According to LDA, a two-dimensional crystal of WSSe (bilayer, parallel stacking, S over W) (remark: doubtful) has an ionization energy of 4.66 eV.
According to PBEsol+D3, a two-dimensional crystal of indium(II) telluride (InTe) (180°-twisted bilayer with Te in the hollow position) has an ionization energy of 5.03 eV.
At the PBE level, a sheet of ZrSeTe (two layers, turned 180°, Te over a hollow) (remark: doubtful: the smearing may have much effect on the result) shows an ionization energy of 5.31 eV.
At the PBE+D3(BJ) level, a two-dimensional crystal of tungsten(IV) sulfide (WS2) (bilayer, parallel stacking, S over W) (remark: doubtful) shows an ionization energy of 5.26 eV.
According to LDA+U, a two-dimensional crystal of cobalt(IV) oxide (CoO2) (bilayer, 0° twist, O atop O) has an ionization energy of 8.54 eV.
At the r2SCAN+rVV10 level, a sheet of BN shows an ionization energy of 6.04 eV.
According to PBE+D3, a sheet of InGaS2 (two layers, parallel, S over Ga) (remark: doubtful) has an ionization energy of 5.72 eV.
According to PBE, a two-dimensional crystal of nickelous bromide (NiBr2) has an ionization energy of 5.90 eV.
According to LDA, a sheet of ZrSSe (two layers, turned 180°, S over S) has an ionization energy of 5.98 eV.
According to HSE06@PBE, a two-dimensional crystal of Bi2Se2Te (double layer, interlayer rotation 180°, Se–Se eclipsed across the interface) has an ionization energy of 6.03 eV.
According to PBE+D3(BJ), a two-dimensional crystal of gallium monosulfide (GaS) has an ionization energy of 6.31 eV.
According to rev-vdW-DF2, a sheet of Bi2SeTe2 (remark: doubtful) has an ionization energy of 6.06 eV.
According to rev-vdW-DF2, a sheet of MoTe2 (two layers, turned 180°, Te over a hollow) has an ionization energy of 5.08 eV.
According to PBE+D3(BJ), a two-dimensional crystal of moly disulfide (MoS2) (untwisted bilayer, S facing a hollow of the other layer) (remark: doubtful) has an ionization energy of 5.35 eV.
According to PBE+D3, a two-dimensional crystal of BiSbTe3 (double layer, interlayer rotation 180°, Te over a subsurface Te site) (remark: doubtful) has an ionization energy of 4.88 eV.
According to HSE06@PBE, a two-dimensional crystal of BeSiCS (bilayer, parallel stacking, S over Be) (remark: doubtful) has an ionization energy of 5.39 eV.